isolated Rh adatom at the B-type step (triangular microfacet) on Pt(111) by PBEsol (remark: functionals disagree on its spin) → first-neighbour Pt distance at the step foot 2.53 angstrom, adatom Bader charge at the step's foot 0.19 e, absolute Hirshfeld spin magnetic moment at the base of the step 0.00 Bohr magnetons